Simulation summary

- NaZn2BO3F2 (R-3c), at a pressure of 5 GPa: HSE06@PBE calculated band gap 5.00 eV
- HfSSe (P3m1), -0.5% (0001) biaxial strain: GW (G0W0@LDA) calculated band gap 1.03 eV
- Sn3SiGe4 (P3m1), uniaxially strained by +3% along [0001]: DFT (PBE) calculated band gap 0.00 eV
- GeSiO4 (Cmmm): PBEsol+D3 calculated band gap 2.68 eV